First-principles data

W2MoS3Se3 [#8], free-standing 2D crystal, 2 monolayers | PBE0@PBE (remark: doubtful) | EA 3.54 eV
lithium thiogallate, (11-20) slab, around 8 Å in thickness, indices relative to the ordered structure's axes | PBE+D3(BJ) | ionization potential 6.08 eV
CsKO [F-43m], (110) surface, 7.0 Å film | PBE+D3(BJ) | calculated band gap 0.89 eV
ringwoodite (magnesium orthosilicate), substitutional Al on the Si site, 1-in-4 replacement | DFT (PBEsol) | substitutional energy 2.44 eV
Li5In4 [P-3m1], (10-10) surface, 8.2 Å film | DFT-LDA (remark: doubtful: the cells may differ in a second way, such as a distortion that only some of them made, so their differences needn't come from the stated change) | WF 3.17 eV
Ga3AlO6 [#8] | GFN1-xTB (tight binding) | V/N 11.1 Å3/atom
SnPtS2Se2 [P2/m], neutral Pt-on-Se antisite, 24-atom cell, from the pure elements | r2SCAN+D3(BJ) | E_f 1.56 eV
Cs3AgCl4 [#221] | DFT (PBEsol) | mass per unit volume 3.713 g/cm^3 | ⟨dNN⟩ 3.309 Å | cell parameter a 6.619 Å | average nearest-neighbor distance around Cs (CN = 6) 3.309 Å | average nearest-neighbor distance around Ag (CN = 6) 3.309 Å
Ga2Al2Sb3As [#42] | r2SCAN meta-GGA (remark: doubtful: it includes the strain energy of another functional's geometry) | ΔH_mix relative to GaAlAs2 (P-4m2) and GaAlSb2 (P-4m2) 15.96 meV per atom
defect chalcopyrite zinc indium selenide | r2SCAN meta-GGA | elastic tensor component C44 26.19 GPa | Hill-averaged Poisson ratio 0.268 | longitudinal sound speed in the polycrystalline material 3.397 km s⁻¹ | isotropic aggregate VS 1.912 km s⁻¹ | elastic Debye temperature θD 210.0 K
TiSSe [#156], free-standing 2D crystal, 3 monolayers | r2SCAN+D3(BJ) | WF 5.56 eV
scandium tantalate [#109] | MACE-MPA-0 (machine-learned potential) | bulk modulus B0 192 GPa
InGaAl2O6 [#8], substitutional Si on the In site, 1-in-4 replacement | DFT (PBEsol) | cell parameter a 12.28 Å | cell length b 3.040 Å | unit-cell edge length c 5.838 Å | mean dopant–neighbour distance over the 6 closest atoms 1.833 Å | ΔV/V (per-atom volumes) -2.367 %
SnSiO4 [Pmn21], (100) surface, 8.9 Å film | r2SCAN meta-GGA | ⟨dNN⟩ 1.804 Å | film thickness t from the outermost nuclear positions 8.194 Å | closest atom–atom distance 1.633 Å
indium monotelluride (001) surface [#225], 15.7 Å thick film | revPBE | N(E) within ~0.2 eV of EF 0.496 states/eV per atom
novgorodovaite (CaCH2O3Cl) | HSE06@PBE | calculated band gap 5.21 eV